PBEsol on HSE06 geometries run on MgO (Fm-3m), B on Mg's site next to Sc on Mg's site, charge -1, spin 1/2, about Cs symmetry, nucleus: Sc with 6 O at 2.05 to 2.41 Å and 1 B at 2.38 Å, part of the defect, 2.38 Å from the atom with the most spin (remark: transition-metal guests' couplings missed their lab check) finished: ⁴⁵Sc isotropic hfc constant = -17.3 MHz, ⁴⁵Sc dipolar hyperfine coupling constant T (A_∥ = a_iso + 2T) = 10.1 MHz
PBEsol on HSE06 geometries run on baddeleyite (ZrO2), Ga–Sc defect pair (Ga_Zr–Sc_Zr), charge -1, spin 1/2, about C1 symmetry, nucleus: Sc with 7 O at 2.06 to 2.29 Å, part of the defect, 2.29 Å from the atom with the most spin (remark: transition-metal guests' couplings missed their lab check; this charge is never the stable one) finished: ⁴⁵Sc isotropic hfc constant = -8.54 MHz, ⁴⁵Sc dipolar hyperfine coupling constant T (A_∥ = a_iso + 2T) = 0.31 MHz
PBEsol on HSE06 geometries run on monoclinic HfO2, Mg–Sc defect pair (Mg_Hf–Sc_Hf), charge 0, spin 1/2, about C1 symmetry, nucleus: Sc with 7 O at 2.10 to 2.28 Å, part of the defect, 2.28 Å from the atom with the most spin (remark: transition-metal guests' couplings missed their lab check) finished: ⁴⁵Sc isotropic hfc constant = -3.82 MHz, ⁴⁵Sc dipolar hyperfine coupling constant T (A_∥ = a_iso + 2T) = 0.76 MHz
HSE06 run on 4H-SiC, Sc–C defect pair (Sc_Si–C_i), 4H polytype, charge -2, spin 1/2, on the quasi-cubic site of Si, about Cs symmetry, nucleus: Sc with 5 C at 2.09 to 2.17 Å, part of the defect, 2.09 Å from the atom with the most spin (remark: transition-metal guests' couplings missed their lab check) finished: ⁴⁵Sc isotropic hfc constant = -16.5 MHz, ⁴⁵Sc dipolar hyperfine coupling constant T (A_∥ = a_iso + 2T) = 19.6 MHz
r2SCAN on HSE06 geometries run on rutile SnO2, Sc-for-Sn substitution, charge 0, spin 1/2, about Cs symmetry, nucleus: Sc with 6 O at 2.02 to 2.26 Å, part of the defect, 2.26 Å from the atom with the most spin (remark: transition-metal guests' couplings missed their lab check) finished: ⁴⁵Sc isotropic hfc constant = -12.0 MHz, ⁴⁵Sc dipolar hyperfine coupling constant T (A_∥ = a_iso + 2T) = 0.31 MHz
HSE06 run on wurtzite AlN (P63mc), Sc on Al's site next to Ti on Al's site, charge -1, spin 1, about Cs symmetry, nucleus: Sc with 4 N at 2.05 to 2.09 Å, part of the defect, 2.85 Å from the atom with the most spin (remark: transition-metal guests' couplings missed their lab check; the orbital term is left out, and may be large) finished: ⁴⁵Sc isotropic hfc constant = -7.31 MHz, ⁴⁵Sc dipolar hyperfine coupling constant T (A_∥ = a_iso + 2T) = 4.46 MHz